DFT results

transition-state theory on ωB97M(2)//PBE0-D3(BJ) gives the gas-phase reaction Zr(OtBu)4 + H2S → Zr(OtBu)3(SH) + tBuOH (remark: not checked against measurements; the saddle lies below the separated products; the barrier from the reactants' complex may be much higher) a log10 k_eff (s⁻¹) per molecule at 100 Pa co-reactant pressure and 200 °C of -0.9, a log10 k_eff (s⁻¹) per molecule at 100 Pa co-reactant pressure and 300 °C of -0.7 and a log10 k_eff (s⁻¹) per molecule at 100 Pa co-reactant pressure and 400 °C of -0.5.
PBEsol ΔSCF on r²SCAN+rVV10 geometries gives a surface O atom (bonded to 3 Hf, and to Zr of the adsorbate; 0.5 Å below the adsorbate-free surface's top heavy atom; one of 2 alike) beside the adsorbed product of the step Zr(NMe2)4 → Zr(NMe2)3* + NMe2* on bare monoclinic HfO2(-111) (coverage 0.76 per nm²) (remark: its lab check passed, but had no case like this; the product may have lower forms) an O 1s binding energy (referenced to the vacuum level of the adsorbate-free surface, calibrated to one measured line) of 535.63 eV and an O 1s core-level shift with respect to the substrate line of -0.03 eV.